DFT results

HSE06 gives Ba on W's site in 2H-WSe2 in P63/mmc a shortest Ba–Se bond length, q = 0 of 2.82 angstrom, a Ba off-site displacement, q = 0 of 0.36 angstrom, a shortest Ba–Se bond length, q = -1 of 2.85 angstrom and a Ba off-site displacement, q = -1 of 0.08 angstrom.